formula & system & theory & remark & minimum bond distance r$_{min}$(Si–N) [Å] & longest Si–N bond length [Å] & interatomic distance of the Si-N bond (substrate to adsorbate) [Å] \\
\hline
bare (0001)-oriented β-Si$_3$N$_4$ surface & surface Si atom (bonded to 3 N, and to N of the adsorbate; 0.4 Å below the adsorbate-free surface's top heavy atom) beside intact adsorbed N2, adsorbate coverage of 0.67 per nm² & r2SCAN+rVV10 & the surface is metastable, as it has a lower form & 1.61 & 1.77 & 2.00 \\